HSEsol run on VHf2NbC4 (space group C2/m) finished: N(E) within ~0.2 eV of E_F = 0.307 states/eV per atom
hybrid DFT (HSE06) run on hexagonal LaPt6Ga4 (space group P-6m2, hexagonal), Li_Ga (9-fold site), 1/12 substitution finished: substitution energy E_sub = 0.57 eV
r²SCAN+rVV10 run on rhombohedral discandium trisulfide (Sc2S3) (space group R-3c, rhombohedral), (10-10)-oriented surface, 7.4 Å thick layer finished: surface energy per unit area = 0.72 J m-2
DFT-PBEsol run on tetragonal In3Ga2N5 (space group I-4m2, tetragonal), O_N (next to 4 Ga), 1/25 substitution finished: substitution energy E_sub = -2.07 eV
hybrid DFT (HSE06) run on Ca3Lu4O9 (space group R3), neutral Lu vacancy (site 4 of 4), 32-atom cell finished: computed largest spacing between adjacent energy levels near the Fermi level = 4.292 eV, computed gap between the highest occupied and lowest unoccupied levels = 0.190 eV, total spin magnetic moment of the cell = 3 μB, highest spin moment of any atom = 0.517 μB
DFT-PBEsol run on Ba2YS3, (010) thin film, film thickness ~13 Å, plane indexed on the ordered lattice, Te replacing the outermost S atoms finished: WF = 3.42 eV
DFT (r2SCAN) run on monoclinic Pt2S2SeTe (space group P2/m, monoclinic) finished: N(E) within ~0.4 eV of E_F = 0.187 states/eV per atom
DFT (r2SCAN) run on monoclinic La4RuAu (space group C2/c, monoclinic), (001)-oriented surface, 12.2 Å thick layer finished: WF = 2.56 eV
DFT-PBEsol run on tetragonal VPt8 (space group I4/mmm, tetragonal), (110)-oriented surface, 11.7 Å thick layer finished: N(E) within ~0.2 eV of E_F = 1.075 states/eV per atom
DFT-PBEsol run on Ca4Ir4SO13 (space group P1), close pair finished: N(E) within ~0.4 eV of E_F = 0.644 states/eV per atom, E_int of the pair (< 0 for attraction) = -0.345 eV
hybrid DFT (HSE06) run on CsYCdBr6 (space group P312), neutral Cs interstitial, 27-atom cell finished: computed largest spacing between adjacent energy levels near the Fermi level = 3.237 eV, computed gap between the highest occupied and lowest unoccupied levels = 0.954 eV, total spin magnetic moment of the cell = 1 μB, highest spin moment of any atom = 0.359 μB
DFT (r2SCAN) run on Pd8Sn (space group I4/mmm) finished: lattice parameter along the a axis = 8.367 Å, lattice parameter c = 3.967 Å, density = 11.60 g/cm³, average nearest-neighbor distance ⟨d_NN⟩ = 2.782 Å, closest atom–atom distance = 2.774 Å
DFT-PBEsol run on trigonal Zr5TiN6 (space group P-3m1, trigonal), Ti_Zr[0] (site 1 of 3), vs. pure elements, 36 atoms/cell finished: E_f = 0.34 eV
DFT (r2SCAN) run on Bi4As3 (space group R-3m), Mg substituting for Bi (3-fold site), 1 in 16 (remark: doubtful) finished: N(E) within ~0.4 eV of E_F = 0.473 states/eV per atom
DFT-PBEsol run on FeMn2Co3Pt4 (space group Amm2) finished: N(E) within ~0.4 eV of E_F = 1.018 states/eV per atom, spin polarization around the Fermi energy = -7.56 %, highest spin moment of any atom = 3.552 μB
DFT (r2SCAN) run on cubic Li3BaTa4O12 (space group Im-3, cubic), V_Li[0], vs. pure elements, 40 atoms/cell finished: E_f = 1.58 eV
DFT (LDA) run on monoclinic Nb2Mo4IrAl (space group Pm, monoclinic), V_Al[0], vs. pure elements, 32 atoms/cell (remark: doubtful: it includes the strain energy of another functional's geometry) finished: E_f = 4.13 eV
hybrid DFT (HSE06) run on Fe2P-type Pd2Ge finished: N(E) within ~0.4 eV of E_F = 0.192 states/eV per atom
DFT (r2SCAN) run on hexagonal-diamond Ge (space group P63/mmc), Pt substituting for Ge, 1 in 36 finished: substitution energy E_sub = 0.35 eV
PET-OMat-S (machine-learned potential) run on Ti2NbSn (space group P42/mmc), As substituting for Sn, 1 in 8 finished: substitution energy E_sub = -0.65 eV
hybrid DFT (HSE06) run on hexagonal Ti6CoSe2 (space group P-62m, hexagonal) finished: N(E) within ~0.2 eV of E_F = 0.451 states/eV per atom
DFT-PBEsol run on cubic RhZnSn (space group F-43m, cubic) finished: elastic modulus C44 = 28.09 GPa, VRH Poisson's ratio = 0.406, longitudinal wave speed c_L in a polycrystal = 4.260 km/s, transverse elastic wave velocity in the polycrystal = 1.696 km/s, elastic Debye temperature θ_D = 216.4 K
MN12-SX run on trigonal LiTl2GaF6 (space group P-3m1, trigonal) finished: computed largest spacing between adjacent energy levels near the Fermi level = 5.971 eV, computed gap between the highest occupied and lowest unoccupied levels = 5.971 eV
BEEF-vdW run on Pd6ZnIn5 (space group C2/m), (010) surface, 6.8 Å film (remark: doubtful: the k-mesh, or the interpolation on it, may be too coarse) finished: N(E) within ~0.2 eV of E_F = 0.385 states/eV per atom